Computed values

According to LDA, ScAlO₃ (R3) (-0.5% biaxial strain in the (0001) plane) (remark: doubtful) has a directional harmonic mean hole mass ⟨1/m_h*⟩⁻¹ of 3.434 mₑ.
At the HSE06@PBE level, Li₂TaNbO₆ (R3̄) (+4.5% shear strain between [11-20] and [1-100]) shows a calculated smallest direct gap of 4.751 eV.